First-principles data

Crystal	Symmetry	Functional	Calculated band gap [eV]
Ag2 K2 S4 Ti1	C222, No. 21	HSE06 hybrid DFT	2.42